Computed values

r2SCAN on r2SCAN+rVV10 geometries predicts that a surface Al atom (bonded to 3 O, and to C of the adsorbate; 0.5 Å above the adsorbate-free surface's top heavy atom) beside intact adsorbed C2H2 on clean α-Al2O3(0001) (surface concentration Γ = 0.73 nm⁻²) has a Bader charge on Al in the ground state of 2.43 e and a Bader atomic charge q(Al) in the core-hole final state, hole charge counted of 2.79 e.
LAK on r2SCAN geometries gives a Zn atom (bonded to 5 O; 3.45 Å from the defect) at interstitial H (charge -1; as H on metal; nearest metals Ga at 1.7 Å, Ga at 1.9 Å, Ga at 2.8 Å, Ga at 2.9 Å and In at 3.3 Å) in amorphous In-Ga-Zn oxide (In:Ga:Zn = 3:2:1) (remark: such values missed their lab check; a learned potential made the glass; usually not the lowest form at this charge; the sign means little, as η is near 1) a zinc-67 quadrupolar coupling C_Q of -11.6 MHz.
DFT-r2SCAN gives Br bound to the Ni vacancy in Ni2Si (space group Pnma, No. 62) (lowest-energy Ni site, Br with 9 Ni + 1 Si neighbours, plus an Si_Ni antisite made by relocating one Si from its own site) a nearest Br–Ni separation of 2.25 angstrom, a nearest Br–Si separation of 2.93 angstrom and an off-centre distance of bromine from the closest ideal silicon site (vacated) of 0.22 angstrom.
r2SCAN+rVV10 gives Hf0.5Zr0.5O2:Ga,P (9.38 and 9.38 cat%, respectively) in the monoclinic P21/c phase (cell and ions relaxed to zero stress, single Hf13Zr13Ga3P3O64 SQS cell) an effective coordination of Ga atoms of 5.1, a mean interatomic distance from Ga to its bonded neighbors of 1.971 angstrom, an effective coordination of Hf atoms of 6.3, a mean interatomic distance from Hf to its bonded neighbors of 2.106 angstrom, an effective coordination of Zr atoms of 6.4 and a mean interatomic distance from Zr to its bonded neighbors of 2.127 angstrom.